| compound | space group | system | functional | lowest optical-branch frequency at the BZ center (negative for an imaginary mode) [cm-1] |
|---|---|---|---|---|
| MoPdNi2Ge2 | P4mm | -1.5% uniaxial strain along [001] | SevenNet-l3i5 (machine-learned potential) | 81.41 |